gaseous Cr(C6H6), name: (benzene)chromium; ωB97X-D3(BJ); shortest Cr–C bond length (central atom to ligand) 2.827 angstrom; center-to-ligand d$_{max}$(Cr–C) 2.838 angstrom